DFT results

an extra W atom in hydrogenated amorphous silicon carbonitride (SiCN:H) with 39% H (charge 0, mean over cells) was studied in HSE06 on r2SCAN geometries (remark: not checked against measurements; the glass is a bond-switching model; charge or spin leaves the guest in some cells; an electronic state is unsure; a saddle is unconfirmed; a lower path may be missing), where its barrier for 10 Å migration out of its deepest site equals 6.78 eV.